Computed values

With DD-RSH-CAM, we obtain for Ag in an interstitial position in ordered AlSb₀.₅As₀.₅ in P4̄m2 (ordered phase of the alloy) (remark: a lower state may be missing; this method missed its lab check) a highest stable charge state of 1 e and a minimum stable charge state of 0.00 e.
With HSE06, we obtain for As substituting for Se in orthorhombic Sb₂Se₃ in Pnma (Wyckoff position 4c, coordinated by 5 Sb at an average distance of 3.00 Å) (remark: a further charge may be stable; not checked against measurements) a highest stable charge state of 5 e and a minimum stable charge state of -1 e.
With r2SCAN with HSE06 band edges, we obtain for Ti substituting for Zn in ordered Mg₀.₂₅Zn₀.₇₅Se in P4̄3m (ordered phase of the alloy) (remark: this method missed its lab check) a highest stable charge state of 2 e and a minimum stable charge state of 0.00 e.
Calculations on Nb substituting for Y in YAG (Y₃Al₅O₁₂) with DD-RSH-CAM yield a highest stable charge state of 2 e.
Calculations on Hf on Al's site in InAl3As4 in P-43m (an ordered alloy) with HSE06 (remark: a further charge may be stable; this method missed its lab check) yield a highest stable charge state of 1 e and a minimum stable charge state of 0.00 e.
With HSE06, we obtain for Sn substituting for Se in gamma-InSe in R3m (at the 3a Wyckoff position with 3 In nearest neighbours, average distance 2.65 Å) (remark: a charge may not be stable) a highest stable charge state of 2 e.
Calculations on Pt substituting for B in zinc-blende BAs with HSE06 yield a highest stable charge state of 1 e and a minimum stable charge state of -1 e.
Calculations on Ru substituting for Al in ordered In₀.₂₅Al₀.₇₅P in P4̄3m (ordered phase of the alloy) with r2SCAN with HSE06 band edges yield a highest stable charge state of 1 e.
With DD-RSH-CAM, we obtain for Si in an interstitial position in ordered Mg₀.₅Zn₀.₅Se in P4̄m2 (ordered phase of the alloy) (remark: a lower state may be missing; the guest may have taken a host atom's site; a further charge may be stable; this method missed its lab check) a highest stable charge state of 4 e.
With DD-RSH-CAM, we obtain for K on Si's site in Si2CN4 in Aea2 a highest stable charge state of 3 e and a minimum stable charge state of -3 e.
With DD-RSH-CAM, we obtain for Au on Ga's site in GaAl3P4 in P-43m (an ordered alloy) a highest stable charge state of 1 e and a minimum stable charge state of -2 e.
Calculations on Se substituting for Sb in ordered Ga₀.₅Al₀.₅Sb in P4̄m2 (ordered phase of the alloy) with r2SCAN+rVV10 with HSE06 band edges (remark: this method missed its lab check) yield a highest stable charge state of 1 e and a minimum stable charge state of 0.00 e.
Calculations on Ba substituting for Al in YAl₃N₄ in Cm (ordered-alloy cell, site 2a, N coordination number 4, mean interatomic distance to these N atoms 1.96 Å) with DD-RSH-CAM (remark: the carriers may be the host's own; a charge may not be stable; a further charge may be stable; this method missed its lab check) yield a highest stable charge state of 1 e.
With r2SCAN with HSE06 band edges, we obtain for Ar in an interstitial position in α-quartz GeO₂ (remark: the carriers may be the host's own; a lower state may be missing; the guest may have taken a host atom's site; a further charge may be stable) a highest stable charge state of 2 e.
Calculations on Pt on In's site in In3AlAs4 in P-43m (an ordered alloy) with HSE06 yield a highest stable charge state of 1 e and a minimum stable charge state of -1 e.
With r2SCAN with HSE06 band edges, we obtain for Br on F's site in CaF2 in Fm-3m (remark: a further charge may be stable) a highest stable charge state of 2 e.
With HSE06, we obtain for Ir substituting for In in InN (remark: this method missed its lab check) a highest stable charge state of 2 e and a minimum stable charge state of 0.00 e.
Calculations on Nb substituting for Zn in ordered Mg₀.₅Zn₀.₅O in Pmc2₁ (ordered phase of the alloy) with r2SCAN with HSE06 band edges (remark: a further charge may be stable) yield a highest stable charge state of 3 e and a minimum stable charge state of 0.00 e.
Calculations on Ba substituting for Ta in LiNbO3-type LiTaO₃ with HSE06 yield a highest stable charge state of 3 e and a minimum stable charge state of -3 e.
With DD-RSH-CAM, we obtain for Zn substituting for Ga in luzonite Ga₀.₇₅Al₀.₂₅As in P4̄3m (ordered phase of the alloy) (remark: this method missed its lab check) a highest stable charge state of 0.00 e and a minimum stable charge state of -1 e.
With r2SCAN+rVV10 with HSE06 band edges, we obtain for Ta in an interstitial position in stibnite Sb₂S₃ (remark: a lower state may be missing; a further charge may be stable) a highest stable charge state of 5 e and a minimum stable charge state of -3 e.
With HSE06, we obtain for vanadium substituting for Si in ZrSiO₄ in I4₁/amd (remark: this method missed its lab check) a highest stable charge state of 1 e.
Calculations on vanadium (V, which isn't a vacancy) on Ga's site in zinc-blende GaSb in F-43m with HSE06 (remark: this method missed its lab check) yield a highest stable charge state of 0.00 e and a minimum stable charge state of -1 e.
With r2SCAN with HSE06 band edges, we obtain for Ar in an interstitial position in ZnSe (remark: the carriers may be the host's own; a lower state may be missing) a highest stable charge state of 2 e and a minimum stable charge state of 0.00 e.